First-principles data

WHfO4(100) surface (space group Pmn21, orthorhombic), 6.1 Å film by r2SCAN meta-GGA → electron affinity 3.31 eV
lithium hexafluoroaurate (space group R-3, rhombohedral), Cd-on-Au substitution, 1 in 4 by r2SCAN meta-GGA → lattice constant a 4.974 Å, lattice constant c 13.66 Å
Si2GeN4 (space group P21/m), (010) surface, 4.5 Å film by MACE-MPA-0 (machine-learned potential) → surface energy 2.26 J/m²
hafnium dioxide(100) surface (space group P42/nmc, tetragonal), 8.9 Å film by PBE0@PBE → electron affinity 1.05 eV; vs experiment: HfO2 (phase not stated): electron affinity = 2.5 eV
AlVC2 (space group P63mc, hexagonal) by DFT (PBEsol) → volume 11.5 Å³ per atom
Na2TaNbO6 (space group P4/m, tetragonal) by optB86b-vdW → electron effective mass 0.43 electron masses
RuPd4AlI2 (space group I4/mmm, tetragonal), neutral Ru vacancy defect, 32-atom cell by DFT (PBE) → density of states within about 0.4 eV of the Fermi level 0.777 states/eV per atom
YNiAl (space group P-62m), neutral Ni-on-Al antisite, 27-atom cell by DFT-LDA → density of states within about 0.4 eV of the Fermi level 0.733 states/eV per atom